zinc thioindate, Se_{S} (next to 3 Zn) in a sheet, substituted fraction x = 1/16
functional: rSCAN
remark: doubtful
work function: 6.69 eV

rhombohedral NbSTe (R3m, rhombohedral), ultrathin sheet, 4-layer stack
functional: rev-vdW-DF2
remark: doubtful
work function: 5.10 eV

CsCl-type AlRu (110) surface, film 4.2 angstroms in thickness
functional: r2SCAN
work function: 4.73 eV

tetragonal NiAg₂Al₃ (110) surface (P4/mmm, tetragonal), film 8.4 angstroms in thickness
functional: r2SCAN
work function: 4.64 eV

orthorhombic CoNiGeSi (010) surface (Pmc2₁, orthorhombic), film 5.9 angstroms in thickness
functional: PBE
work function: 4.29 eV

RuIr (P-6m2), (11-20) surface, 9.5 Å film
functional: PBEsol
work function: 4.83 eV

orthorhombic TiCrH (010) surface (Amm2, orthorhombic), film 6.4 angstroms in thickness
functional: PW91
remark: doubtful
work function: 3.09 eV

L1₁-ordered PtCu (11-20) surface, film 4.1 angstroms in thickness
functional: PBE
work function: 4.93 eV

MgSc2Ga2 (P4/mbm), (100) surface, 14.5 Å film
functional: revPBE
work function: 3.44 eV

tantalum(IV) telluride, ultrathin sheet
functional: LDA
work function: 5.06 eV

Pd, (311) film, about 10 Å thick, with Co for the outermost Pd
functional: LDA
work function: 4.94 eV

calcium subnitride, slab model of the (11-20) surface, about 9 Å thick, with strontium in place of the outermost calcium
functional: PBEsol
work function: 2.27 eV

orthorhombic Hf₂Al₃ (100) surface (Fdd2, orthorhombic), film 9.5 angstroms in thickness
functional: r2SCAN
work function: 3.98 eV

rhombohedral Pt₂Bi₃Sb (0001) surface (R-3, rhombohedral), film 7.9 angstroms in thickness
functional: LDA
work function: 4.28 eV

rutile VO2 (P42/mnm), (100) surface, 6.8 Å film
functional: PBEsol
work function: 5.67 eV
expt.: VO2 (P21/c): work function 4.81 eV

rock salt zinc monoxide (110) surface (Fm-3m, cubic), film 10.7 angstroms in thickness
functional: PBE
work function: 5.12 eV
expt.: ZnO (P63mc): work function 4.6 eV (catalyst support, n-type)